Calculated properties

[r2SCAN ΔSCF on r2SCAN+rVV10 geometries] bare a-Al2O3, surface Al atom (bonded to 5 O; 0.9 Å below the surface's top heavy atom) (remark: one small patch, and a learned potential made the glass; its calibration, in a metal, may not carry over): Al 2p3/2 CEBE (vs. vacuum, calibrated to one measured line) = 79.80 eV
[PBE0-D3(BJ)/SMD//B3LYP-D4] the aqueous oxidation of the Ge-Ge bond of Ge(GeH3)(OH)2-GeH3 (a cluster model of germanium) by Cl2, 3 further explicit waters, etchant at 1 mol/L, one-step oxidation (remark: this method missed its lab check): ΔG(separated reactants → reactant complex) at 25 °C = 13.4 kJ mol⁻¹, Gibbs energy of the transition state relative to the separated reactants (2 Ge-Cl bonds form, Ge-Ge breaks and Cl-Cl breaks, 25 °C) = 59.2 kJ/mol, relative free energy of the product complex (PC) at 25 °C, with the sum of the isolated reactants set to zero = -288.8 kJ mol⁻¹
[one-shot HSE06 on r2SCAN+rVV10 orbitals and geometries] a free-standing (010) film of 6 cation layers cut from polar orthorhombic (Pca21) ZrO2, polar axis c, with 1 × (O replaced by NH) on each face per 27 Å² cell (remark: not checked against measurements; sensitive to the arrangement of H): ionization potential change ΔI compared with the bare slab (bulk valence band top to vacuum level, both faces averaged) = -0.84 eV
[r2SCAN + Boltzmann transport with a constant mean free path] Mo2RuB2 (Pnnm), r2SCAN structure, axes c < a < b (remark: not checked against measurements): transverse orbital magnetoresistance Δρ/ρ at Bλ = 100 T nm (averaged over three axes) = 3.9 %, transverse orbital magnetoresistance Δρ/ρ at Bλ = 1000 T nm (averaged over three axes) = 76 %, longitudinal Lorentz-force magnetoresistance Δρ/ρ_0 (three-axis mean, B × mean free path = 100 T nm) = 2.1 %, longitudinal Lorentz-force magnetoresistance Δρ/ρ_0 (three-axis mean, B × mean free path = 1000 T nm) = 29 %
[CCSD(T)//PBE0-D3(BJ)] the gas-phase reaction cyclo[C(CH(CH3)2)CH2CH2CH(CH3)CH2CH] → cyclo[C(CH(CH3)2)CHCH2CH(CH3)CHCH] + H2 (remark: the same calculation in ωB97M-V missed its lab check on main-group barriers): activation enthalpy of an individual reaction step at 298 K = 260.5 kJ mol⁻¹
[PBEsol on rescaled r2SCAN geometries (VASP)] GaP (F-43m), Tl on Ga's site at the intrinsic stacking fault on (111), charge 0, relative to its site in the bulk (remark: not checked against measurements): E_seg (hexagonal stacking, 0.4 Å from the fault midplane toward the cation face) = -0.032 eV, site energy E_site in hexagonal (ABA) stacking at a distance of 2.8 Å from the central plane of the fault in the anion-face direction = -0.026 eV
[CCSD(T)//ωB97X-D3(BJ)] the gas-phase dissociation MeCH=NH → CH2CHNH + H, parent molecule: ethanimine (remark: not checked against measurements): BDE(0 K) = 3.91 eV
[ωB97M-V/SMD//B3LYP-D4] first intermediate in the aqueous cleavage of the Si-N bond of SiF3-NHSiH3 (a cluster model of silicon nitride) by two HF, 3 further explicit waters, etchant at 1 mol/L, its parts already together, associative path; at this point: adduct: WBI of the Si–N bond to the leaving group = 0.72, charge of the central Si in Knizia's intrinsic atomic orbital scheme = 2.01 e, charge of the departing N atom in the intrinsic atomic orbital basis = -1.17 e
[transition-state theory on rev-vdW-DF2//r2SCAN+rVV10] amorphous Si3N4 film surface with NH2 and NH site densities of 4.3 and 4.3 nm⁻², respectively, reaction RuO4 → RuO4* (in which the surface's Si-N bond parts) at a full inhibitor layer of benzotriazole (bound by benzotriazole + NH2* → C6H4N3* + NH3; 3.4 per nm²), less one molecule per cell,, A = 1.16 nm², P = 10 Pa (remark: not checked against measurements; from a constrained structure, not a true saddle; its edge-sharing tetrahedra may be unusually reactive; one patch of a glass that a learned potential made; the final products' energy is unknown; the slab has a lower form; with estimated vibrations): log10 of the site-normalized net reaction rate in s⁻¹ at 150 °C, with competing channels neglected = -47.0, log10 of the site-normalized net reaction rate in s⁻¹ at 250 °C, with competing channels neglected = -37.9, log10 of the site-normalized net reaction rate in s⁻¹ at 350 °C, with competing channels neglected = -31.6
[r2SCAN on r2SCAN+rVV10 geometries] bare (10-10) facet of hexagonal wurtzite ZnO: electronic relative permittivity at the centre of a thin slab, normal to its plane = 4.7
[r2SCAN+rVV10//rev-vdW-DF2] Al(CH3)3 adsorbed on Al/Sc-terminated Al3Sc(111) precovered with 10.3 Sc per nm², 1.16 nm² cell (remark: the same calculation in rev-vdW-DF2 missed its lab check on clean surfaces; the surface itself rearranges; may include the slab's own magnetism; the program warned about an electronic state): adsorption energy E_ads (negative = bound) = -2.85 eV, change in adsorption energy relative to the clean surface (positive = weaker binding) = -1.69 eV
[HSE06 (partly with r2SCAN force constants) + T-matrix and Boltzmann transport] diamond cubic Si (Fd-3m), I on Si's site, charge +1, no free-carrier scattering, 1e20 defects/cm³ (remark: the same calculation in r2SCAN missed its lab check on dopants that give free carriers; rough, as its electronic state depends on the k-points): average phonon-defect scattering rate at 1 THz due to the mass difference only = 0.39 ns⁻¹, average phonon-defect scattering rate at 1.5 THz due to the mass difference only = 2.7 ns⁻¹, average phonon-defect scattering rate at 2 THz due to the mass difference only = 16 ns⁻¹, average phonon-defect scattering rate at 3 THz due to the mass difference only = 330 ns⁻¹, average phonon-defect scattering rate at 4 THz due to the mass difference only = 87 ns⁻¹, average phonon-defect scattering rate at 6 THz due to the mass difference only = 63 ns⁻¹
[scalar-relativistic CCSD(T)] isolated system of one neutral manganese atom and one neutral niobium atom, classical trajectories on the repulsive branch of the lowest potential curve found, at the stated c.m. energy (remark: not checked against measurements; less sure, as one determinant describes the pair poorly): σ_m at 100 eV = 3.49 Å², σ_m at 300 eV = 2.31 Å², σ_m at 1000 eV = 1.34 Å², σ_m at 3000 eV = 0.696 Å²
[optB86b-vdW on r2SCAN geometries] CoSi2 (Fm-3m, #225), Sn dissolved, chemical-potential range limited by precipitation of the pure elements or by vacancies forming spontaneously, without other compounds as competing phases (remark: the same calculation in r2SCAN missed its lab check; this route is in doubt): Co-rich equilibrium activation enthalpy of diffusion via V_Si, with its most stable site as the zero of energy = 2.64 eV, equilibrium E_a for Si-vacancy-assisted diffusion from the ground-state site, Si-rich = 3.31 eV
[GGA-PBEsol] anatase TiO2 with 4 Sc for Ti and 2 O vacancies in 8 formula units, lowest arrangement found, stress-free, space group C2/m, the ideal anatase cell's axes a ≤ b, single domain at 0 K and fixed strain (remark: the same calculation in r2SCAN+rVV10 missed its lab check; the anatase cell is partly reconstructed): smallest principal value of the zero-frequency dielectric tensor = 13.1, intermediate principal value of the static permittivity tensor = 14.0, largest principal static dielectric constant = 21.3
[B2GP-PLYP-D3(BJ)//ωB97X-D3(BJ)] gaseous ZnMe2(thf), name: dimethyl(tetrahydrofuran)zinc (remark: not checked against measurements): IP_vert = 8.68 eV, adiabatic ionization energy = 7.58 eV